First-principles data

crystal, symmetry, case, functional, surface energy [J/m²]
orthorhombic Fe2PtCo, "Pmmm, No. 47", "(110) face, film thickness 8.5 Å", EAM (force field), 2.13